InAlN2 [P3m1] (+0.75% biaxial strain in the (0001) plane) was studied in LDA (remark: doubtful), where its ε∞ (isotropic average) equals 6.077.

Within SevenNet-l3i5 (machine-learned potential), tetragonal HfSiO4 [I-4m2, #119] is found to have a formation energy per atom of -2.89 eV/atom. In experiments on HfSiO4 (hafnon (zircon structure), I41/amd), the formation enthalpy is -2050.6 kJ/mol, or -3.5422 eV/atom (298 K, drop solution calorimetry).

Within PBEsol, 18H-SiC is found to have a unit-cell parameter a of 3.080 Å, a c lattice constant of 45.36 Å, a calculated density of 3.216 g cm⁻³, a mean nearest-neighbor separation of 1.886 Å and a shortest distance between silicon and a neighbouring atom of 1.885 Å. Experimentally, it has a = 3.08, c = 47.85 Å (19H). Experimentally, SiC (6H, P63mc) has a density of 3.22 g/cm³ (ceramic, commercial pressure-densified, proprietary additives).

Within PBEsol, CoZnO2 [R-3m] is found to have a calculated density of 6.899 g cm⁻³, a mean nearest-neighbor separation of 2.112 Å, a unit-cell parameter a of 2.934 Å, a c lattice constant of 15.14 Å and a mean bond length between the Zn site and its 6 nearest neighbours of 2.113 Å.